1. Mn diffusion along the Σ9 (111)/(-1-15)[1-10] asymmetric tilt grain boundary in fcc Cu: RPBE (remark: the same calculation in r2SCAN missed its lab check; metastable, as the host can rebuild around the defect) Mn–V pair migration energy along [1-10] (Cu sites) 0.60 eV
2. β-N<sub>4</sub>Si<sub>3</sub>, carbon–vacancy defect pair (C<sub>N</sub>–Vac<sub>N</sub>), on the N site with 3 Si neighbours at a mean 1.73 Å and the N site with 3 Si neighbours at a mean 1.74 Å, net spin 1 μB at charge +1 and 0 μB at charge 0, in a metastable form at charge +1: HISS (remark: one charge is never the lowest (negative U); one vibration describes it poorly; such barriers missed their lab check, and real ones can be far lower) height of the crossing point above the initial-state minimum in the configuration coordinate diagram, hole capture at q = 0 0.09 eV, Marcus hole-capture barrier, q = 0 0.02 eV
3. polar orthorhombic (Pca21) HfO2 with Tm on 6.25% of the cation sites and compensating vacancies on 1.56% of the O sites, stress-free, one quasi-random Hf30Tm2O63 cell: r2SCAN+rVV10 one third of the trace of the static dielectric tensor at fixed strain 20.8, static dielectric tensor component ε<sub>11</sub> at fixed strain, with 1 along the long axis a 18.5, ε<sub>b</sub> at fixed strain (static) 22.2, static dielectric constant along the polar c axis at fixed strain 21.8
4. bare Pt(111) slab, surface Pt atom (bonded to 9 Pt, and to O of the adsorbate; 0.1 Å above the adsorbate-free surface's top heavy atom; one of 3 alike) beside intact adsorbed RuO4, coverage 0.94 per nm²: r2SCAN+rVV10 length of the shortest platinum–platinum bond 2.76 Å, d<sub>max</sub>(Pt–Pt) 2.87 Å, surface–adsorbate Pt–O bond length 2.02 Å
5. the gas-phase protolysis RuO(OH)F3 + H2O → RuO(OH)2F2 + HF: ωB97X-D3(BJ) ΔS<sub>r</sub>(T = 298 K, P = 1 bar) -20.1 J/(mol K), ZPE contribution to the enthalpy of reaction 1.0 kJ/mol
6. *MoBr<sub>2</sub> + *H → *MoBr + *HBr on MoSi<sub>2</sub>(10-11) (hexagonal, Si-terminated): optB88-vdW//rev-vdW-DF2 (remark: this method puts whole depositions too far uphill) reaction energy at infinite separation of the adsorbed species 1.24 eV
7. baddeleyite (O<sub>2</sub>Zr), phosphorus substitutional on oxygen (P<sub>O</sub>), on the 4e site with 3 Zr + 1 O neighbours at a mean 2.21 Å: r²SCAN nearest-neighbour P–O distance, charge state +7 1.58 Å, P displacement from the ideal lattice site, charge state +7 2.31 Å
8. MoP (P-6m2), free-standing 1.11 nm thick (0001) film, 7 atomic layers, both faces Mo-terminated, with 5.5 Cl atoms/nm² adsorbed in an ordered layer on the top face, 300 K, current along [11-20]: PBEsol + non-self-consistent spin-orbit coupling on rescaled r2SCAN geometries (remark: not checked against measurements; the adsorbed atoms are so close that they probably repel and overlap) ballistic Landauer conductance per unit width at μ − E<sub>F</sub> = -0.2 eV 9.30 G₀/nm, ballistic Landauer conductance per unit width at μ − E<sub>F</sub> = -0.1 eV 9.38 G₀/nm, ballistic Landauer conductance per unit width at μ − E<sub>F</sub> = +0.1 eV 7.05 G₀/nm, ballistic Landauer conductance per unit width at μ − E<sub>F</sub> = +0.2 eV 7.09 G₀/nm